DFT results

Calculations on the reaction WOCl4 → WOCl3* + Cl* at a full inhibitor layer of aniline (bound by aniline → C6H6N* + ½ H2; 2.7 per nm²) on bare (110) face of tungsten (in-plane cell area 1.48 nm²) with optB88-vdW//r2SCAN+rVV10 (remark: not checked against measurements; from a constrained structure, not a true saddle) yield a ΔE‡ relative to the separated reactants of -1.38 eV.